Calculated properties

formula & symmetry & case & theory & remark & result \\
\hline
trigonal ordered CdS$_{0.375}$Se$_{0.625}$ & P3m1 & point defect As$_{Se}$ (site 2 of 5), 1/15 substitution & DD-PBE0 & - & calculated E$_{gap}$ (HOMO-LUMO) 0.000 eV \\
clinopyroxene Ge$_2$InNaO$_6$ & - & point defect N$_{O}$ (2-fold site), 1/24 substitution & SevenNet-0 (machine-learned potential) & - & ΔE$_{sub}$ 4.54 eV \\
half-Heusler MgPdSb & F-43m & (110) surface, 15.5 Å film & HISS & doubtful & near-Fermi-level density of states (DOS, window half-width ≈ 0.2 eV) 0.338 states/eV per atom \\
trigonal Al$_3$AuCa$_3$Ge$_2$ & P31m & point defect Pb$_{Al}$, 1/9 substitution & r²SCAN & - & ΔE$_{sub}$ 0.84 eV \\
A15 PdV$_3$ & - & point defect Zn$_{V}$, 1/24 substitution & PBEsol & - & near-Fermi-level density of states (DOS, window half-width ≈ 0.4 eV) 1.211 states/eV per atom \\
trigonal ordered TaMoS$_{1.5}$Se$_{2.5}$ & P3m1 & neutral point defect Ta$_{Mo}$ (site 2 of 2), 36 atoms/cell & HISS & - & near-Fermi-level density of states (DOS, window half-width ≈ 0.4 eV) 0.367 states/eV per atom \\
α-CaF$_2$ & - & point defect Rh$_{Ca}$, 1/8 substitution & PBEsol & - & lattice parameter a 5.410 angstrom; average of the 8 shortest interatomic distances from the doping site 2.326 angstrom; volumetric strain based on volume per atom -0.835 % \\
Rh2AgZn3 & Cmmm & (010) surface, 19.0 Å film & HSE06 & - & near-Fermi-level density of states (DOS, window half-width ≈ 0.2 eV) 0.160 states/eV per atom \\
tetragonal ordered ScTiSi$_{0.75}$Ge$_{0.25}$ & I4mm & - & PET-OMAD-S (machine-learned potential) & - & shear modulus (VRH average) 55.36 GPa; E$_{VRH}$ 138.8 GPa; highest zone-center phonon frequency of the computed cell 327.5 cm-1; ΔE$_{mix}$ vs. P4/nmm ScTiSi and P4/nmm ScTiGe 0.612 meV per atom; ν$_H$ 0.254; v$_L$ (polycrystal) 6.371 km s⁻¹ \\
(11-20)-oriented rhombohedral As$_2$In$_5$N$_2$P surface & R3m & 7.9 Å thick film & HSE06 & - & calculated E$_{gap}$ 1.07 eV \\
CsRb3Zn2Sn2 & Pm & Ga substituting for Zn, 1 in 8 & r²SCAN & - & net magnetic moment of the simulation cell (spin only) 1 μ_B; maximum site-projected spin moment 0.122 μ_B \\
(110)-oriented monoclinic Pd$_8$SbZn$_2$ surface & C2/m & 3.9 Å thick film & HSE06 & - & calculated E$_{gap}$ 0.00 eV \\
YPd2ZnGa2 & P-3m1 & (11-20) surface, 4.3 Å film & PBEsol & - & surface energy per unit area 1.33 J m-2 \\
(110)-oriented orthorhombic RhSn$_4$ surface & Ccce & 11.1 Å thick film & HSE06 & - & WF 4.25 eV \\
Ca3Ag2Zn & Cmmm & neutral Ag vacancy, 24-atom cell, from the pure elements & r2SCAN+D4 & - & formation energy E$_f$ 0.72 eV \\
monoclinic Ga$_3$In$_3$PSb$_5$ & Cm & neutral point defect H$_{i}$, 36-atom supercell, elemental reference states & r²SCAN & doubtful: the k-mesh, or the interpolation on it, may be too coarse & formation energy E$_f$ 1.22 eV \\